r²SCAN-L gives Ru(Pb) in galena (lead monosulfide) (substituted fraction x = 1/16) a computed widest gap near the Fermi level of 0.658 eV and a computed gap between filled and empty levels of 0.120 eV. Experimentally, undoped PbS (Fm-3m) has a band gap of 0.42 eV (300 K).
GGA-PBEsol gives Pd5Pt2Fe2 (001) (C2/m) (d_slab = 7.8 Å) a magnetic moment of 1.0 μB/atom.
GGA-PBEsol gives NiCo3Mn4 (110) (P4/mmm) (d_slab = 10.0 Å) a magnetic moment of 2.0 μB/atom.
mBEEF predicts that a (110) film of La2AuCu (about 8 Å thick (on the ordered crystal's own axes), with Pt for the outermost Au) has a density of states within about 0.2 eV of the Fermi level of 0.826 states/eV per atom.